Calculated properties

formula & symmetry & system & functional & mean-field Néel temperature T_N from disordered spin configurations [K] \\
\hline
orthorhombic Zr$_{3}$Mn$_{2}$Si$_{3}$ & Cmcm & transition: Néel & PBE disordered spins, mean field & 287 \\